Computed values

KZnGa2P3 (space group Ama2), temperature: 300 | hybrid DFT (HSE06) | phonon thermal conductivity in the direction of highest conductivity at 300 K from HSE06 Boltzmann transport calculations: 2.47 W/mK | κ_L,avg (300 K, isotopically pure, BTE, HSE06): 1.99 W/mK | 4-phonon to total scattering rate ratio τ_4ph⁻¹/τ_tot⁻¹ for heat-carrying modes at 300 K (HSE06): 24 % | phonon mean free path at 50% cumulative lattice thermal conductivity at 300 K (BTE, HSE06): 6.5 nm | lattice thermal conductivity along the a axis at 300 K from the Boltzmann transport equation with HSE06: 2.47 W/mK | κ_lat along the b axis at 300 K from the phonon Boltzmann equation in HSE06: 1.69 W/mK
RaAg2GeS4 (space group I222) | r2SCAN, without spin-orbit coupling, over all directions | average electron effective mass: 0.29 m_0